Crystal	Case	Method	Remark	Result
a-InZnO (In:Zn = 1:1)	Zn atom (bonded to 4 O; 3.52 Å from the defect) at an O vacancy (charge +2; the missing O was bonded to 1 In and 2 Zn; nearest metals Zn at 2.1 Å, Zn at 2.1 Å, In at 2.5 Å, In at 3.4 Å and Zn at 3.5 Å)	HSE06 on r²SCAN geometries	such values missed their lab check; a learned potential made the glass	⁶⁷Zn C_Q 12.2 MHz
a-InZnO (In:Zn = 1:5)	Zn atom (bonded to 4 O; 3.94 Å from the defect) at an O vacancy holding one H (charge +1; as H on metal; the missing O was bonded to 4 Zn; nearest metals Zn at 1.9 Å, Zn at 2.0 Å, Zn at 2.2 Å, Zn at 2.3 Å and Zn at 2.7 Å)	r2SCAN	such values missed their lab check; a learned potential made the glass	⁶⁷Zn C_Q 20.5 MHz; EFG asymmetry parameter η 0.89
a-InGaZnO (In:Ga:Zn = 2:1:3)	Zn atom (bonded to 4 O; 2.51 Å from the defect) at an O vacancy holding two H (charge +2; as one H on metal and a hydroxyl; the missing O was bonded to 2 In and 2 Zn; nearest metals In at 2.1 Å, In at 2.2 Å, Zn at 2.6 Å, Zn at 3.1 Å and Zn at 3.2 Å)	r2SCAN	such values missed their lab check; a learned potential made the glass	⁶⁷Zn C_Q 23.2 MHz; EFG asymmetry parameter η 0.46
a-InGaZnO (In:Ga:Zn = 1:1:4)	Zn atom (bonded to 4 O; to 5 O without the defect; 2.45 Å from the defect) at an O vacancy with one H 4.2 Å away (charge -1; as H on metal; the missing O was bonded to 1 In and 3 Zn; the metals nearest to the vacant site are Ga at 1.5 Å, In at 1.8 Å, Zn at 2.5 Å, Zn at 2.6 Å and Zn at 3.3 Å)	HSE06 on r²SCAN geometries	such values missed their lab check; a learned potential made the glass; metals trap two of the electrons, and in HSE06 such forms are almost never as stable as charge +1	⁶⁷Zn C_Q 29.5 MHz